According to PET-OMat-S (machine-learned potential), Br6In2KSc in #146 has a K_0 of 12 GPa.
At the DFT (r2SCAN) level, AlGaO8Sb2 in #3 shows an average distance from Al to its 6 nearest neighbors of 1.920 angstrom and an average distance from Ga to its 6 nearest neighbors of 1.972 angstrom.
At the DFT (r2SCAN) level, AgAs2Sc3Se2 in #115 shows a formation energy of -1.1 eV atom⁻¹.
At the PET-OMat-S (machine-learned potential) level, MoV5 in #65 shows a formation energy of 0.0 eV atom⁻¹.
According to DFT-PBEsol, CoH6La in #166 (-1.5% biaxial strain in the (0001) plane, other dimensions held) has a minimum optical phonon frequency ω_min at the Γ point (imaginary modes negative) of 114.7 cm^-1, a direction-averaged optical dielectric constant of 8.705, a direction-averaged n(0) of 2.950 and a birefringence (n_e − n_o) of 0.037.
According to DFT-PBEsol, Ca2Cl3O2 in #12 (-2% uniaxial strain along [100]) (remark: without LO-TO splitting) has a highest phonon wavenumber at q = 0 (without LO–TO splitting) of 1143 cm^-1.
According to hybrid DFT (HSE06), InMg2NaS4 in #121 has a calculated electronic band gap of 3.7 eV.
According to DFT-PBEsol, SiWZr in #69 has a minimum optical phonon frequency ω_min at the Γ point (imaginary modes negative) of 86.38 cm^-1, a λ_e-ph of 0.570 and an electron mean free path λ (300 K) of 3.131 nm.
At the r2SCANh level, LaO3Tl in #194 shows a calculated electronic band gap of 2.3 eV.
At the DFT (r2SCAN) level, AlAs2Ga2InN2 in #6 (+4.5% biaxial strain in the (001) plane, other dimensions held) (remark: without LO-TO splitting) shows a highest phonon wavenumber at q = 0 (without LO–TO splitting) of 524 cm^-1.
At the ωB97X level, Ca2MgO3 in #164 shows a calculated direct gap E_g,dir of 10.86 eV.
At the DFT-PBEsol level, Sc2PAs in R-3m shows a N(E) within ~0.2 eV of E_F of 0.143 states/eV per atom, an arithmetic mean of the Voigt and Reuss shear moduli of 60.51 GPa, an E_Hill of 150.6 GPa, a C11 of 174.1 GPa, a C12 of 51.94 GPa and a C13 of 68.78 GPa.
According to rev-vdW-DF2, As2BiLu3 in #164 has a N(E) within ~0.2 eV of E_F of 0.229 states/eV per atom.
According to MACE-MPA-0 (machine-learned potential), GeNi2Si5Sr2 in #38 has a mean atomic volume of 18 A^3/atom.
According to DFT-PBEsol, C2Y in #191 (on the lattice of YB2) has a mean NN distance of 2.154 angstrom and an average of the 3 shortest interatomic distances from the C site of 1.889 angstrom.
According to DFT (r2SCAN), PbSeTe3Zn3 in #25 has a mean atomic volume of 31 A^3/atom.
According to PBEsol+D3, AlGaMgSSe2Te in #1 has a mean atomic volume of 25 A^3/atom.
At the DFT-PBEsol level, IrNiPt2 in #47 shows a K_0 of 294 GPa.
According to DD-RSH-CAM, FK in #225 (+1.6% biaxial strain in the (111) plane) has a calculated electronic band gap of 12.4 eV. When unstrained FK (rock salt, Fm-3m) is measured, the band gap is 10.8 eV (mostly low-temperature values).
According to vdW-DF3-opt1, AsBeCs in #129 has a speed of sound (longitudinal, polycrystalline) of 3.218 km/s, a v_t (polycrystal) of 2.034 km/s and a Θ_D (elastic) of 229.8 K.
At the hybrid DFT (HSE06) level, Ta6CSb in R-3 shows a formation energy of -0.2 eV atom⁻¹.
At the DFT (LDA) level, Cu3RbSSe in #156 shows a direction-averaged hole mass m_h (harmonic mean) of 0.509 m_e.
According to GW (G0W0 from PBE), LiNaO4SiSr in #82 (-1% biaxial strain in the (001) plane) has a calculated direct gap E_g,dir of 7.480 eV.
At the DFT-PBEsol level, Cu2GaLaTi in #119 (on the lattice of LaTiIr2Ga) shows a ρ × λ parallel to the c axis of 23.11 10⁻¹⁶ Ω m².